DFT results

Formula; Theory; Remark; Upper bound on log10(k_∞/cm³ molecule⁻¹ s⁻¹) at 100 °C; Upper bound on log10(k_∞/cm³ molecule⁻¹ s⁻¹) at 200 °C; Upper bound on log10(k_∞/cm³ molecule⁻¹ s⁻¹) at 300 °C; Upper bound on log10(k_∞/cm³ molecule⁻¹ s⁻¹) at 400 °C
protolysis reaction ScBr3(g) + HN(CH3)2(g) → Sc(N(CH3)2)Br2(g) + HBr(g); collision-limit rate theory on ωB97M-V//ωB97X-D3(BJ); "this method missed its lab check on rates; no saddle was found, and the real rate may be far lower; the pair may be trapped as a complex"; -20.8; -18.6; -17.0; -16.0